Simulation summary

Calculations on the (100) surface of MgHg2Se3 in Imm2 (10.8 Å film) with HSEsol yield an IP of 6.16 eV.
With HSEsol, we obtain for the Rb2PoCl6 (101) surface in I4/m, no. 87 (11.9 Å slab) an IP of 7.47 eV.
Calculations on the Al5P2Sb3 (11-20) surface in R3m, no. 160 (8.3 Å slab) with SCAN yield an IP of 5.31 eV.
With r2SCAN, we obtain for a freestanding sheet of InSbSeTe2 (remark: doubtful) an IP of 5.63 eV.
Calculations on a freestanding sheet of HfZrTi2S8 in C2/m, no. 12 (2-layer) with rVV10 yield an IP of 6.28 eV.
With HISS, we obtain for the (101) surface of Cu2ZrF8 in I422 (4.7 Å film) an IP of 10.14 eV.
Calculations on neutral Sb_In in a sheet of InSbSe3 (35 atoms/cell) with r2SCAN+D4 (remark: doubtful) yield an IP of 5.45 eV.
Calculations on the Lu2TlF7 (100) surface in Cmmm, no. 65 (3.4 Å slab) with HSE06 yield an IP of 9.70 eV.
With r2SCAN+D3(BJ)-ATM, we obtain for the strontium zinc tungstate (100) surface in I4/m, no. 87 (5.5 Å slab) an IP of 5.14 eV.
Calculations on the GdLuO3 (001) surface in Pnma, no. 62 (11.2 Å slab) with HISS yield an IP of 6.40 eV.
With r2SCAN, we obtain for a sheet of In3SeF7 (remark: doubtful) an IP of 7.85 eV.
With WC, we obtain for a (110) thin film of MgSbSe2Br (≈11-Å-thick layer, indices in the ordered crystal's lattice basis) an IP of 5.76 eV.